| Formula | Symmetry | System | Functional | Remark | Result | measured |
|---|---|---|---|---|---|---|
| MnCdCu4Si2Se8 | Pm | - | GGA-PBEsol | - | theoretical density 5.348 g/cm3; ⟨dNN⟩ 2.355 Å; cell length a 6.481 Å; unit-cell parameter b 7.905 Å; c lattice constant 6.725 Å; β (conventional cell) 90.04 ° | - |
| hydrogen | Cmmm | applied [010]–[100] shear of +1.5% | HSE06@PBE | - | calculated min. direct gap 10.35 eV | unstrained H2 (solid, P63/mmc): band gap = 15.0 eV (solid molecular hydrogen) |
| indium(II) sulfide | - | 2D sheet, isotropic in-plane strain of +1.5% | GGA-PBE | - | electron affinity (EA) 4.83 eV | - |
| SnSiO₄ | Cmmm | under biaxial strain of +1.5% in the (010) plane | PW91 | - | volume per atom 10.7 Å³/atom | - |
| Mn₃HgTe₄ | P4̄3m | 2 GPa | PW91 | - | net magnetic moment μ 1.82 μB per atom | - |
| monoclinic indium digermanate | - | -1% [010] uniaxial strain | GGA-PBEsol | - | average electron effective mass 0.24 m₀ | - |
| TaGe | P63/mmc | - | GGA-PBEsol | - | lowest ω_opt(Γ) (< 0 if imaginary) 35.68 cm^-1 | - |
| RhCo3 | Pm-3m | - | PET-OMat-S (machine-learned potential) | - | bulk modulus K 119 GPa | - |
| B₆N₅P | Cm | - | r²SCAN | - | G_VRH 304.8 GPa; VRH-averaged elastic modulus E 692.4 GPa; Poisson's ratio from the Hill-averaged bulk and shear moduli 0.136; empirically estimated Vickers hardness 46.02 GPa; longitudinal sound velocity vl (polycrystalline) 14.66 km s⁻¹ | - |
| GaAlS3 | Cc | +1.5% biaxial strain in the (001) plane | r²SCAN | - | average electron effective mass 0.39 m₀ | - |
| wurtzite indium mononitride | P6₃mc | under biaxial strain of +3% in the (0001) plane | GGA-PBEsol | - | perpendicular strain ε⊥ along the (0001) normal -2.501 % | - |
| IrNiCu₂ | Cm | - | SevenNet-0 (machine-learned potential) | - | G_VRH 53.40 GPa; VRH-averaged elastic modulus E 146.4 GPa; Poisson's ratio from the Hill-averaged bulk and shear moduli 0.371; longitudinal sound velocity vl (polycrystalline) 4.528 km s⁻¹; isotropic aggregate VS 2.051 km s⁻¹; elastic-constant Debye temperature TD 297.8 K | - |
| Ti₃SiO₈ | Cmmm | - | GGA-PBEsol | - | calculated min. direct gap 1.530 eV | - |
| Ba3ZrRu2O9 | P-3m1 | - | GGA-PBE | - | theoretical density 6.862 g/cm3; ⟨dNN⟩ 2.191 Å; cell length a 5.783 Å; c lattice constant 7.096 Å; avg. NN distance at the Ru site (6 neighbors) 2.020 Å | - |
| CuCaP | P6̄2m | - | GGA-PBEsol | - | formation energy from the elements -0.78 eV atom⁻¹ | - |
| BePr₃PS₄ | P4̄3m | - | GGA-PBEsol | - | volume per atom 23.5 Å³/atom | - |
| Pb₃ZrSn₂O₉ | Cmm2 | - | MACE-MPA-0 (machine-learned potential) | - | volume per atom 14.6 Å³/atom | - |
| Mg2ZnO3 | P-3m1 | - | LDA | doubtful | harmonic mean of the directional hole effective masses 1.114 m₀ | - |
| Hf4CoCu | C2/m | -1.5% uniaxial strain along [010] | MACE-MPA-0 (machine-learned potential) | - | volume per atom 18.2 Å³/atom | - |
| Sc2Ru3Ni3C2 | P-4m2 | -2% biaxial strain in the (001) plane | MACE-MPA-0 (machine-learned potential) | - | volume per atom 12.3 Å³/atom | - |
| GaAlO₃ | R3c | under biaxial strain of -1% in the (0001) plane | GGA-PBE | - | cell length a 4.890 Å; c lattice constant 13.43 Å; theoretical density 5.185 g/cm3; ⟨dNN⟩ 1.891 Å; d_min(O–first shell) 1.882 Å; maximum first-shell bond length around oxygen 2.108 Å | - |
| Ti2AlC MAX phase | P63/mmc | - | LDA | - | lowest ω_opt(Γ) (< 0 if imaginary) 101.3 cm^-1 | - |
| WMo₃S₃Te₅ | Cm | applied [010]–[001] shear of +1.2% | rVV10 | - | average electron effective mass 0.65 m₀ | - |
| Al₄Se₃S | P3m1 | - | GW (G₀W₀@PBE) | - | calculated min. direct gap 3.364 eV | - |